hybrid DFT (HSE06) predicts that Ca₄Mn₃AlO₁₀ (calcium manganese aluminum oxide) (space group Pm) has a highest Mn on-site moment magnitude within atom-centered spheres of 3.28 Bohr magnetons.